r²SCAN gives CaSc2Se4 in Fd-3m an electron mass in the lightest direction of 0.72 mₑ, an electron mass in the heaviest direction of 0.72 mₑ, an electrons' distance to the next band at their edge of 0.00 eV, an electrons' least distance to the next band, among the states near their edge of 0.00 eV, a distance from the electrons' edge to the other spin's of 0.00 eV and a hole mass in the lightest direction of 2.09 mₑ.

r²SCAN predicts that β-Ag3VO4 has an electron mass in the lightest direction of 0.68 mₑ, an electron mass in the heaviest direction of 0.69 mₑ, an electrons' distance to the next band at their edge of 1.59 eV, an electrons' least distance to the next band, among the states near their edge of 1.51 eV, a distance from the electrons' edge to the other spin's of 0.00 eV and a hole mass in the lightest direction of 1.55 mₑ.

r2SCAN+rVV10 predicts that Ag2CdSnSeS3 in Cm has an electron mass in the lightest direction of 0.11 mₑ, an electron mass in the heaviest direction of 0.14 mₑ, an electrons' distance to the next band at their edge of 2.26 eV, an electrons' least distance to the next band, among the states near their edge of 2.16 eV, a distance from the electrons' edge to the other spin's of 0.00 eV and a hole mass in the lightest direction of 0.35 mₑ.

a calculation of effective masses (r2SCAN on HSE06's structure, without spin-orbit coupling) gives hexagonal perovskite Ba5Ta4O15 an electron mass in the lightest direction of 0.92 mₑ, an electron mass in the heaviest direction of 21.55 mₑ, a density-of-states mass of the electrons of 1.64 mₑ, an electrons' distance to the next band at their edge of 0.11 eV, an electrons' least distance to the next band, among the states near their edge of 0.04 eV and a distance from the electrons' edge to the other spin's of 0.00 eV.

a calculation of effective masses (r2SCAN on HSE06's structure, without spin-orbit coupling) predicts that rutile GeO2 has an electron mass in the lightest direction of 0.24 mₑ, an electron mass in the heaviest direction of 0.30 mₑ, a density-of-states mass of the electrons of 0.27 mₑ, an electrons' distance to the next band at their edge of 4.14 eV, an electrons' least distance to the next band, among the states near their edge of 4.04 eV and a distance from the electrons' edge to the other spin's of 0.00 eV.

r²SCAN gives CuPt-ordered Ga2AsP in R3m an electron mass in the lightest direction of 0.15 mₑ, an electron mass in the heaviest direction of 0.27 mₑ, an electrons' distance to the next band at their edge of 0.22 eV, an electrons' least distance to the next band, among the states near their edge of 0.18 eV, a distance from the electrons' edge to the other spin's of 0.00 eV and a hole mass in the lightest direction of 0.27 mₑ.

r2SCAN+rVV10 gives ordered In0.75Al0.25As in P-43m an electron mass in the lightest direction of 0.06 mₑ, an electron mass in the heaviest direction of 0.06 mₑ, an electrons' distance to the next band at their edge of 1.16 eV, an electrons' least distance to the next band, among the states near their edge of 1.07 eV, a distance from the electrons' edge to the other spin's of 0.00 eV and a hole mass in the lightest direction of 0.51 mₑ.

r²SCAN predicts that the strontium silver zirconium sulfide Sr2Ag2ZrS5 in C2/m has an electron mass in the lightest direction of 0.26 mₑ, an electron mass in the heaviest direction of 4.13 mₑ, an electrons' distance to the next band at their edge of 1.57 eV, an electrons' least distance to the next band, among the states near their edge of 1.39 eV, a distance from the electrons' edge to the other spin's of 0.00 eV and a hole mass in the lightest direction of 0.37 mₑ.